Computed values

Within r2SCAN+rVV10, monoclinic Ag3TcBr6Cl2 [C2/m, No. 12] is found to have a DOS at EF of 0.48 per eV per atom.